At the r2SCAN+rVV10 level, Li$_{2}$PdSb (space group Fm$\bar{3}$m) shows a heat of formation of -0.5 eV per atom.

According to r2SCAN, against HSE06's band edges, a substitutional Pt impurity at the Sn site in Ca$_{7}$SnN$_{6}$ (space group Ibam) has a donor level below the CBM of 1.17 eV, an acceptor ionization energy ΔE$_{A}$ from the valence band edge of 1.38 eV and a depth of the defect's deepest level from the nearer band edge of 0.92 eV.

According to r²SCAN, a Ba$_{3}$ZrRu$_{2}$O$_{9}$(10$\bar{1}$0) slab (space group P6$_{3}$/mmc) has a surface energy σ of 1.2 J/m^2.

At the r²SCAN level, a Na$_{3}$SrTa$_{4}$O$_{12}$(001) slab (space group Amm2) shows a r2SCAN-calculated fluorine adsorption energy ΔE_F of -2.846 eV.